Computed values

Formula  Case  Functional  Remark  Quadrupole interaction constant eQV_zz/h for ⁹Be [MHz]
hexagonal boron nitride  Be substitutional on B complexed with a missing N atom, at the measured lattice, charge +1, spin 1/2, about Cs symmetry, nucleus: Be with 3 N at 1.56 to 1.92 Å, part of the defect, 3.0 Å from the atom with the most spin  PBEsol on HSE06 geometries  this charge is never the stable one; the sign means little, as η is near 1  -2.24